formula  space group  system  theory  remark  result
F  C2/m  -  DFT (r2SCAN)  doubtful  orientationally averaged effective hole mass (harmonic average) 3.900 m_0
K₂SSb₂Se₃  P1  pressure: 4 GPa  DFT (PBEsol)  -  orientationally averaged effective hole mass (harmonic average) 0.405 m_0
Al₈AsP₇  Fmm2  with the lattice vectors of Ga₈P₇As  DFT (PBEsol)  -  orientationally averaged effective hole mass (harmonic average) 0.336 m_0
Cl₆Fr₂Te  Fm3̄m  biaxially strained by +1.6% in the (110) plane  DFT (PBEsol)  doubtful  orientationally averaged effective hole mass (harmonic average) 2.267 m_0
C₁₁H₁₇NO₃  P1  -  HSE06+D3(BJ)  doubtful  orientationally averaged effective hole mass (harmonic average) 5.971 m_0
GaN₆Sc₅  C2/m  biaxially strained by +2% in the (001) plane  SCAN  -  orientationally averaged effective hole mass (harmonic average) 0.418 m_0
TiSi3O8  P2/m  +1.5% biaxial strain in the (001) plane, other dimensions held  DFT (r2SCAN)  -  orientationally averaged effective hole mass (harmonic average) 1.542 m_0; strain energy per atom 7.659 meV per atom; average in-plane stress (tensile positive) 10.09 GPa
C₆H₈O₄  P1  biaxially strained by +2.4% in the (010) plane  SCAN+rVV10  doubtful  orientationally averaged effective hole mass (harmonic average) 4.577 m_0
OSe₃Te  P1  +3% axial strain in the [010] direction  DFT (r2SCAN)  doubtful: the cells may differ in a second way, such as a distortion that only some of them made, so their differences needn't come from the stated change  orientationally averaged effective hole mass (harmonic average) 1.232 m_0; stress along the uniaxial loading direction (positive for tension) 0.278 GPa
Ag₄O₄STe  P2₁3  pressure: 10 GPa  DFT (r2SCAN)  -  orientationally averaged effective hole mass (harmonic average) 6.340 m_0
CuAgN2C2O2  P-1  P-1 order with 100% unlike pairs  DFT-LDA  -  orientationally averaged effective hole mass (harmonic average) 1.381 m_0
Al5Sb3Te3  Pmm2  -  TASK  -  orientationally averaged effective hole mass (harmonic average) 0.864 m_0
BaCu2Se2  Pnma  -  DFT (PBEsol)  -  orientationally averaged effective hole mass (harmonic average) 0.281 m_0
S  P2₁/c  -  rev-vdW-DF2  -  orientationally averaged effective hole mass (harmonic average) 1.144 m_0
CaGa2GeO6  R-3  -  DFT (r2SCAN)  doubtful  orientationally averaged effective hole mass (harmonic average) 1.647 m_0
Ba₂GeS₂Se₂  P2₁/m  -  DFT (r2SCAN)  doubtful  orientationally averaged effective hole mass (harmonic average) 0.474 m_0
AlFN  C2/m  with the lattice vectors of InNF  optB86b-vdW  -  orientationally averaged effective hole mass (harmonic average) 0.899 m_0
Na2Li2MgZnTe4  Cm  -  DFT (PBEsol)  -  orientationally averaged effective hole mass (harmonic average) 0.494 m_0
C₈H₈Br₄  P2₁/c  biaxially strained by +0.75% in the (001) plane  r2SCAN+D3(BJ)  -  orientationally averaged effective hole mass (harmonic average) 1.535 m_0; strain energy per atom 0.095 meV per atom; average in-plane stress (tensile positive) 0.170 GPa
BrCrSe  C2/m  -  r2SCAN+rVV10  -  orientationally averaged effective hole mass (harmonic average) 1.821 m_0; largest local spin magnetic moment μ_spin 3.080 Bohr magnetons
AlAu₂GaO₄  R3̄m  -  GAM  -  orientationally averaged effective hole mass (harmonic average) 0.609 m_0; Voigt–Reuss–Hill shear modulus 59.34 GPa; aggregate Young's modulus Y (VRH) 155.8 GPa; single-crystal elastic constant C11 229.7 GPa; single-crystal elastic constant C12 81.83 GPa
BrErS  Pmmn  -  r2SCAN+D3(BJ)  doubtful  orientationally averaged effective hole mass (harmonic average) 0.437 m_0
Hf4SnS9Se  P3m1  -  r2SCAN+D3(BJ)  -  orientationally averaged effective hole mass (harmonic average) 0.332 m_0
orthorhombic-I O₂Zr  Pbca  biaxially strained by +1.6% in the (001) plane  DFT (PBEsol)  -  orientationally averaged effective hole mass (harmonic average) 1.756 m_0; strain energy per atom 6.419 meV per atom; average in-plane stress (tensile positive) 6.065 GPa